harmonic transition-state theory on rev-vdW-DF2 predicts that the reaction SiH3Cl* → SiH3* + Cl* on Ni-terminated δ-Ni2Si(100) (axes b < a < c) precovered with 2.9 CH2CHCH2 per nm² (simulation cell of 1.05 nm² in the surface plane) (remark: this method missed its lab check on clean surfaces' barriers; the layer rearranges into a higher form than its reference, and a lower one may exist; the barrier may be too high, as the path starts above the reactants' lowest state; the barrier may be too low, as DFT didn't follow the whole path) has a log10 k_fwd (s⁻¹) at 200 °C of 2.7, a log10 k_fwd (s⁻¹) at 300 °C of 4.4, a log10 k_fwd (s⁻¹) at 400 °C of 5.6 and a log10(k_rev/s⁻¹) at 300 °C, per site at unit coverages of 2.1.
finite-field PBEsol gives those unreacted Si-H bonds that were held in place (7 per cell) around the step PH3(g) → PH2* + H* (at two bonded surface atoms (bare Ge and bare Ge)) on otherwise H-covered Si(110) (1.3 nm² cell) (remark: not checked against measurements; each bond is taken as a local mode) a sum of the infrared intensities of their stretching vibrations before the step, for light polarized along the surface normal of 48 km/mol.